- alpha-pentatantalum trisilicide in I4/mcm, No. 140, Yb in dilute solid solution: r2SCAN dilute heat of solution of Yb 0.53 eV, enthalpy of dissolution per Yb atom at saturation 1.62 eV, relaxation volume of the Yb solute 6.8 Å³
- Ti8C2N in C2/m, No. 12, Yb in dilute solid solution: r2SCAN dilute heat of solution of Yb 1.93 eV, enthalpy of dissolution per Yb atom at saturation 1.93 eV, relaxation volume of the Yb solute 8.3 Å³
- Ti4MoC4 in I4/m, dilute Yb solute: r2SCAN dilute heat of solution of Yb 0.84 eV, enthalpy of dissolution per Yb atom at saturation 0.84 eV, relaxation volume of the Yb solute 8.0 Å³
- TaNb2W2 in Cmcm, dilute Yb solute: r2SCAN dilute heat of solution of Yb 2.15 eV, enthalpy of dissolution per Yb atom at saturation 2.15 eV, relaxation volume of the Yb solute 7.0 Å³
- Hf6C5N in C2/m, No. 12, Yb in dilute solid solution: r2SCAN dilute heat of solution of Yb -0.43 eV, enthalpy of dissolution per Yb atom at saturation 0.91 eV, relaxation volume of the Yb solute 3.6 Å³